Calculated properties

HSE06 hybrid DFT run on m-zirconium(IV) oxide, hafnium-aluminum pair (Hf_Zr–Al_Zr), charge 0, spin 1/2, about C1 symmetry, nucleus: Al with 6 O at 1.85 to 2.11 Å, part of the defect, 2.11 Å from the atom with the most spin (remark: a lower, rearranged state exists) finished: ²⁷Al quadrupolar coupling constant = 6.54 MHz, EFG asymmetry (Vxx − Vyy)/Vzz = 0.61, atomic spin population (Voronoi partitioning) = -0.007 electrons, net s-electron spin within the atom's projector augmented-wave sphere = -0.002 electrons, Np↑ − Np↓ in the atom's PAW sphere = -0.003 electrons, integrated d spin density inside the atomic PAW sphere = -0.001 electrons
HSE06 hybrid DFT run on α-aluminum(III) oxide in R-3c, interstitial iridium atom, charge +2, spin 1/2, about Ci symmetry, nucleus: Al with 6 O at 1.81 to 2.09 Å, 2.87 Å from the atom with the most spin, mean of 2 alike (remark: the isotropic part lacks core polarization) finished: principal ²⁷Al hyperfine coupling of smallest magnitude = -1.71 MHz, principal ²⁷Al hyperfine coupling of second-largest magnitude = -3.51 MHz, principal ²⁷Al hyperfine coupling of largest magnitude = -3.86 MHz